Calculated properties

| Crystal | Space group | measured | Functional | Formation energy [eV per atom] |
|---|---|---|---|---|
| Hf3PdC | Cmcm | - | r²SCAN | -0.76 |
| BaSn2O3 | C2/c, #15 | - | HSE | -1.81 |
| BaCu2Te2 | Pnma, #62 | - | r2SCAN+rVV10 | -0.87 |
| ThRu3Si2 | P6/mmm, #191 | - | r²SCAN | -0.77 |
| CaGa2P2 | P63/mmc, #194 | - | r²SCAN | -0.81 |
| Sc2O3 | R-3c | Sc2O3 (Ia-3): formation enthalpy = -1870 kJ/mol, or -3.87 eV/atom | SCAN | -3.87 |
| TiNbB2 | Amm2, #38 | - | r2SCAN+rVV10 | -0.90 |
| triclinic dimagnesium diborate | - | - | r²SCAN | -2.85 |
| Ba3Ho2O5Cl2 | I4/mmm, #139 | - | r²SCAN | -3.35 |
| Mg2ZnAs2 | P3m1 | - | r²SCAN | -0.61 |
| TlScZrSe5 | Cmcm | - | r2SCAN+rVV10 | -1.33 |
| chalcopyrite LISe | - | - | HSE06+D3 | -1.01 |